reduced-density amorphous InGaZnO4 (ρ = 4.75 g cm⁻³), 96 O atoms, non-defective cell, melt-quench realization 2 by r2SCAN (remark: not checked against measurements; a learned potential made the glass) => average initial-state chemical shift in O 1s binding energy for the 11 atoms coordinated to 1 In and 2 Ga, with respect to the mean over all oxygen atoms 0.09 eV, average initial-state O 1s binding energy shift of the 18 atoms coordinated by 1 In, 1 Ga and 1 Zn relative to the overall O average -0.09 eV, average initial-state O 1s binding energy shift of the 5 atoms coordinated by 1 In, 1 Ga and 2 Zn relative to the overall O average 0.47 eV, average initial-state chemical shift in O 1s binding energy for the 7 atoms coordinated to 1 In and 2 Zn, with respect to the mean over all oxygen atoms -0.48 eV, average initial-state chemical shift in O 1s binding energy for the 3 atoms coordinated to 1 In and 3 Zn, with respect to the mean over all oxygen atoms -0.01 eV